monoclinic LiTlMgBr4 in P21/m by r2SCAN+rVV10 → electric field gradient (EFG) V_zz at magnesium nuclei -1.26 ×10²¹ V/m², electric field gradient asymmetry η at the magnesium nucleus 0.31, magnitude of the Mg quadrupole coupling constant 6.05 MHz, highest pure quadrupole resonance frequency of magnesium 1.78 MHz
Ra2NBr in R-3m by r2SCAN with spin–orbit coupling → E_g (r2SCAN+SOC) 1.05 eV
monoclinic Ca3Zn2Al4 in C2/m by DFT (r2SCAN) → per-atom electron population of the occupied Zn(3d) states 10, occupied Zn 3d band centre relative to E_F -7.45 eV, per-atom electron population of the occupied Al(3p) states 3.0, occupied Al 3p band centre relative to E_F -2.18 eV
orthorhombic K2CdBrCl3 in Immm by r2SCAN+rVV10 → per-atom electron population of the occupied K(3p) states 6.0, barycentre of the filled part of the K 3p band referenced to the valence band edge E_v -11.94 eV, per-atom electron population of the occupied Cd(4d) states 10, barycentre of the filled part of the Cd 4d band referenced to the valence band edge E_v -6.79 eV, per-atom electron population of the occupied Br(4p) states 5.7, barycentre of the filled part of the Br 4p band referenced to the valence band edge E_v -1.39 eV